With r²SCAN+rVV10, we obtain for monoclinic ZrTaSnS₆ in Cm, #8 an average nearest-neighbor distance at the 6-coordinate Zr site of 2.566 Å.
Calculations on monoclinic ZrPt₂Se₆ in C2/m, #12 with r²SCAN+D3(BJ) yield an average nearest-neighbor distance at the 6-coordinate Zr site of 2.684 Å.